First-principles data

TiNbGe2Si2 (C2) was studied in DFT-PBE, where its volume equals 15.4 Å³/atom. Within PBE+D3, a sheet of BiSb3Se3Te3 (Cm) (2 layers) (remark: doubtful) is found to have an electron affinity of 5.15 eV. A (11-20) slab of trigonal Sn2AuNi (P-3m1) (6.3 Å thick layer) was studied in DFT-PBE, where its mean distance to the nearest neighbour equals 2.604 Å, its distance between the film's outermost nuclei equals 4.149 Å and its shortest distance between two atoms equals 2.556 Å. Within DFT-r2SCAN, orthorhombic Pb4S2TeSe (Fmm2) is found to have a volume of 30.2 Å³/atom. A neutral C vacancy (next to 4 Hf and 2 Zr) in HfZrC2 (Pmmn) (32-atom cell, from the pure elements) was studied in PET-MAD-S 1.6 (machine-learned potential), where its defect formation energy equals 1.23 eV. A 2D sheet of monoclinic ZrHfSe2Te2 (Pm) (2-layer) was studied in PBE+D3(BJ) (remark: doubtful), where its work function equals 4.92 eV. A (010) slab of monoclinic Ti2LiNaO4 (C2/m) (5.8 Å thick layer) was studied in DFT-PBEsol, where its mean distance to the nearest neighbour equals 1.968 Å, its distance between the film's outermost nuclei equals 5.024 Å and its shortest distance between two atoms equals 1.883 Å. A (110) slab of rokühnite (H4FeO2Cl2) (17.3 Å thick layer) was studied in DFT-PBE, where its distance between the film's outermost nuclei equals 15.84 Å and its shortest distance between two atoms equals 0.976 Å. Within DFT-HSE06, I substituting for S (site 3 of 4) in InGa3S4 (P3m1) (1 in 16) is found to have a theoretical widest gap near the Fermi level of 1.450 eV and a theoretical gap between filled and empty levels of 0.000 eV. Within DFT-PBE, a (11-20) slab of rhombohedral AlGaPSb (R3m) (6.2 Å thick layer) is found to have an ionization energy of 5.04 eV. orthorhombic SnFeMn2 (Ama2) was studied in SevenNet-l3i5 (machine-learned potential), where its volume equals 14.0 Å³/atom. A (100) slab of tetragonal NbTaN (P4/nmm) (4.7 Å thick layer) was studied in DFT-PBEsol, where its mean distance to the nearest neighbour equals 2.063 Å, its distance between the film's outermost nuclei equals 3.175 Å and its shortest distance between two atoms equals 1.991 Å. Within HSE06@PBE, a neutral Mg-on-Cd antisite in MgCdS2 (P3m1) (36-atom cell) is found to have a theoretical widest gap near the Fermi level of 3.041 eV and a theoretical gap between filled and empty levels of 3.041 eV. Within r2SCAN+D3(BJ), monoclinic Pb2Si4C3Ge3 (Cm) is found to have a density of states within about 0.4 eV of the Fermi level of 0.167 states/eV per atom. A (11-20) slab of trigonal CdSiNSb (P3m1) (3.9 Å thick layer) was studied in DFT-r2SCAN, where its electron affinity equals 3.24 eV. Within BLYP, rock-salt CdS is found to have a theoretical gap between filled and empty levels of 0.143 eV. rhombohedral GaBSb2 (R3m) was studied in DFT-PBE, where its density of states within about 0.4 eV of the Fermi level equals 0.091 states/eV per atom. The (100) surface of MgHg4Te5 (I-4m2) (6.9 Å film) was studied in r2SCAN+rVV10, where its electron affinity equals 4.07 eV. A (010) slab of M'-TaLuO4 (P2/c) (10.8 Å thick layer) was studied in DFT-PBEsol, where its ionization energy equals 7.71 eV. Within DFT-r2SCAN, tetragonal CuMnAl2 (P4/mmm) is found to have a density of states within about 0.2 eV of the Fermi level of 0.387 states/eV per atom, a mean Fermi velocity of 5.334 10⁵ m/s, a spin polarisation near the Fermi level of -9.04 % and a largest spin moment on one atom of 2.789 μB. A (001) slab of tetragonal CuSr2O4 (I4/mmm) (6.2 Å thick layer) was studied in MACE-MPA-0 (machine-learned potential), where its surface energy equals 0.52 J/m2. monoclinic SnZr2GeO8 (P2/m) was studied in rigid-ion Morse (force field), where its volume equals 11.7 Å³/atom. Within DFT-r2SCAN, a film, in (110) orientation, of SnZnSb2 (slab thickness of about 9 Å) is found to have an ionization energy of 4.68 eV. Within DFT-PBE, Pd (remark: doubtful) is found to have a density of states within about 0.4 eV of the Fermi level of 1.581 states/eV per atom.